formula  symmetry  case  functional  remark  result
diamond cubic Si  -  aluminum–carbon complex (Al_{Si}–Cᵢ), M_tot = 1 μ_B at q = 0, M_tot = 0 μ_B at q = -1, metastable state at q = -1  HISS  such values missed their lab check  vertical PL energy, conduction band electron captured by the defect at q = 0 0.11 eV; E_abs for electron photoemission to the conduction band from q = -1 (vertical) 0.36 eV; E_em for hole capture at q = -1 (vertical, if radiative) 1.06 eV; Franck-Condon photoionization energy for hole release from charge 0 1.31 eV
MgO  Fm-3m  Ge on Mg's site, net spin 1 μB at charge +1 and 0 μB at charge 0  r²SCAN  one charge is never the lowest (negative U); such energies were too low in their lab check  vertical PL energy, conduction band electron captured by the defect at q = +1 1.21 eV; E_abs for electron photoemission to the conduction band from q = 0 (vertical) 4.20 eV; E_em for hole capture at q = 0 (vertical, if radiative) 1.49 eV; Franck-Condon photoionization energy for hole release from charge +1 4.48 eV
4H-SiC  -  scandium–scandium complex (ScSi–ScSi), Si_k–Si_k site pair, M(q = 0) = 0 μ_B, M(q = -1) = 1 μ_B, with the q = -1 state metastable  HISS  the spin is unsure; may be a broken-symmetry spin state; such values missed their lab check  vertical PL energy, conduction band electron captured by the defect at q = 0 2.39 eV; E_abs for electron photoemission to the conduction band from q = -1 (vertical) 3.39 eV; E_em for hole capture at q = -1 (vertical, if radiative) 0.29 eV; Franck-Condon photoionization energy for hole release from charge 0 1.29 eV
m-HfO₂  -  sulfur–vacancy complex (SO–VO), first O site 3-coordinate by Hf, mean 2.08 Å, second O site 3-coordinate by Hf, mean 2.08 Å, spin-only moments 1 μB (charge +1) and 0 μB (charge 0), charge 0 in a higher-lying local minimum  DD-r2SCAN  such values missed their lab check  vertical PL energy, conduction band electron captured by the defect at q = +1 0.71 eV; E_abs for electron photoemission to the conduction band from q = 0 (vertical) 2.54 eV
alpha-quartz SiO2  P3221  vacancy of O next to interstitial H, net spin 1 μB at charge 0 and 0 μB at charge -1, in a metastable form at charge 0  DD-r2SCAN  one charge is never the lowest (negative U); such values missed their lab check  vertical PL energy, conduction band electron captured by the defect at q = 0 0.69 eV; E_abs for electron photoemission to the conduction band from q = -1 (vertical) 5.94 eV; E_em for hole capture at q = -1 (vertical, if radiative) 4.64 eV; Franck-Condon photoionization energy for hole release from charge 0 9.89 eV
bixbyite In₂O₃  -  substitutional mercury impurity at the indium site (HgIn), In site, CN = 6 (O), d_avg = 2.19 Å, M = 0 μB (q = +1), 1 μB (q = 0)  DD-r2SCAN  a lower electronic state was found; the host also self-traps holes; such values missed their lab check  E_em for hole capture at q = 0 (vertical, if radiative) 0.34 eV; Franck-Condon photoionization energy for hole release from charge +1 2.32 eV
zinc-blende GaAs  F-43m  Be on Ga's site next to a vacancy of Ga, net spin 3 μB at charge -1 and 2 μB at charge -2, in a metastable form at charge -1  r²SCAN  the spin is unsure; the pair isn't bound at some charges; such energies were too low in their lab check  vertical PL energy, conduction band electron captured by the defect at q = -1 0.62 eV; Franck-Condon photoionization energy for hole release from charge -1 0.34 eV
beta-Si₃N₄  -  oxygen–oxygen complex (Oᵢ–Oᵢ), M_tot = 0 μ_B at q = 0, M_tot = 1 μ_B at q = -1, metastable state at q = -1  HISS  a lower electronic state was found; such values missed their lab check  vertical PL energy, conduction band electron captured by the defect at q = 0 2.67 eV; E_abs for electron photoemission to the conduction band from q = -1 (vertical) 5.58 eV; E_em for hole capture at q = -1 (vertical, if radiative) 1.04 eV; Franck-Condon photoionization energy for hole release from charge 0 3.96 eV
InGaZnO4  P2/m  Si on Ga's site next to interstitial F, with its cations ordered, net spin 1 μB at charge +1 and 0 μB at charge 0, in a metastable form at charge 0  DD-r2SCAN  the same atoms are lower as another defect; such values missed their lab check  vertical PL energy, conduction band electron captured by the defect at q = +1 0.72 eV; Franck-Condon photoionization energy for hole release from charge +1 3.36 eV
bixbyite Y₂O₃  -  yttrium monovacancy (VY), Y site with O coordination number 6 and average bond distance 2.28 Å, supercell moment 0 μB for charge -1, 1 μB for charge -2, metastable atomic arrangement for charge -1  HISS  one charge is never the lowest (negative U); a lower electronic state was found; one charge would lose its carrier to a band; such values missed their lab check  vertical PL energy, conduction band electron captured by the defect at q = -1 5.75 eV
wurtzite GaN  P6₃mc, #186  magnesium–zinc complex (MgGa–ZnGa), spin state with total moment 2 μB for defect charge 0 and 1 μB for defect charge -1  r²SCAN  depends on the cell's size; such energies were too low in their lab check  vertical PL energy, conduction band electron captured by the defect at q = 0 2.05 eV; E_abs for electron photoemission to the conduction band from q = -1 (vertical) 2.36 eV; Franck-Condon photoionization energy for hole release from charge 0 0.32 eV
alpha-Al2O3  R-3c  As on Al's site, net spin 1 μB at charge -3 and 0 μB at charge -4, in a metastable form at charge -3  DD-r2SCAN  one charge is never the lowest (negative U); an unsure charge correction; such values missed their lab check  vertical PL energy, conduction band electron captured by the defect at q = -3 0.39 eV; E_abs for electron photoemission to the conduction band from q = -4 (vertical) 4.08 eV; E_em for hole capture at q = -4 (vertical, if radiative) 6.07 eV; Franck-Condon photoionization energy for hole release from charge -3 9.76 eV
β-Ga2O3  C2/m  K on Ga's site, on the Ga site with 6 O neighbours at a mean 2.00 Å, net spin 1 μB at charge +1 and 0 μB at charge 0  HISS  the same atoms are lower as another defect; the host also self-traps holes; such values missed their lab check  E_em for hole capture at q = 0 (vertical, if radiative) 0.37 eV; Franck-Condon photoionization energy for hole release from charge +1 3.11 eV
monoclinic ZrO2  P21/c  Ir on Zr's site, net spin 2 μB at charge +1 and 1 μB at charge 0  DD-r2SCAN  the spin is unsure; the host also self-traps holes; such values missed their lab check  E_em for hole capture at q = 0 (vertical, if radiative) 1.22 eV; Franck-Condon photoionization energy for hole release from charge +1 2.97 eV
rutile TiO₂  -  substitutional gold impurity at the titanium site (AuTi), spin state with total moment 0 μB for defect charge +1 and 1 μB for defect charge 0  HISS  one charge is never the lowest (negative U); depends on the cell's size; the host also self-traps holes; a lower state was found; such values missed their lab check  E_em for hole capture at q = 0 (vertical, if radiative) 0.96 eV; Franck-Condon photoionization energy for hole release from charge +1 3.41 eV
HfZrO₄  Pc, #7  vacancy–hydrogen complex (V_{O}–Hᵢ), 2Hf+1Zr-coordinated O site (mean 2.11 Å), net spin polarization 0 μB in the +3 charge state and 1 μB in the +2 charge state  HISS  one charge is never the lowest (negative U); the pair isn't bound at some charges; such values missed their lab check  vertical PL energy, conduction band electron captured by the defect at q = +3 0.86 eV; E_abs for electron photoemission to the conduction band from q = +2 (vertical) 3.43 eV
cubic diamond (C)  -  silver at a substitutional site (AgC), spin state with total moment 2 μB for defect charge -1 and 1 μB for defect charge -2  r²SCAN  the spin is unsure; such energies were too low in their lab check  vertical PL energy, conduction band electron captured by the defect at q = -1 0.33 eV; E_abs for electron photoemission to the conduction band from q = -2 (vertical) 0.54 eV; E_em for hole capture at q = -2 (vertical, if radiative) 3.82 eV; Franck-Condon photoionization energy for hole release from charge -1 4.02 eV